Calculated properties

ordered HgTe0.5Se0.25S0.25 (I-42m, no. 121), conduction electrons by HSE06 with spin–orbit coupling -> S at carrier concentration 1e+18 cm⁻³ and T = 600 K -64 μV K⁻¹, S at carrier concentration 1e+19 cm⁻³ and T = 600 K -91 μV K⁻¹
MgSr2AsP (Cmc21, no. 36), conduction electrons by HSE06 with spin–orbit coupling -> peak thermoelectric power factor per relaxation time at 300 K for a thermopower magnitude of 100 μV/K or more 3.9 ×10¹⁰ W/(m K² s), peak thermoelectric power factor per relaxation time at 600 K for a thermopower magnitude of 100 μV/K or more 14 ×10¹⁰ W/(m K² s), peak thermoelectric power factor per relaxation time at 900 K for a thermopower magnitude of 100 μV/K or more 31 ×10¹⁰ W/(m K² s)
MoW7 (Im-3m, no. 229) by DFT-r2SCAN -> EPC constant λ 0.28, proportion of the total e-ph coupling strength λ carried by the three lowest-lying branches 11 %, Tc 0.00 K, superconducting Tc from anisotropic theory 0.00 K, electronic heat capacity coefficient renormalised by electron-phonon coupling 9.4 mJ/(K² mol of formula units), sum of the spin-up and spin-down DOS at the Fermi energy 0.39 per eV per atom
Ag2ZnSnS4 (I-4) by DFT-r2SCAN -> gravimetric heat capacity at constant volume (298 K) 0.349 J g⁻¹ K⁻¹